Simulation summary

partially I-substituted Si(100)-(2×1):H (one H per dimer atom, 1.7 H nm⁻² exchanged for I), reaction H(surface) + HI(g) → I(surface) + H2(g), simulation cell with a 1.18 nm² cross-section parallel to the surface by RPBE//r²SCAN+rVV10 (remark: r2SCAN+rVV10 missed its lab check on metals) => average ΔE of reaction over the coverage range from zero to the present coverage -0.68 eV, mean energy of reaction for raising the coverage from 0.8 per nm² to this value -0.68 eV
gas-phase reaction Ge(NEtMe)4 + H2S → Ge(NEtMe)3(SH) + HNEtMe by ωB97M(2)//PBE0-D3(BJ) (remark: not checked against measurements) => enthalpy of reaction at 298 K -29.4 kJ/mol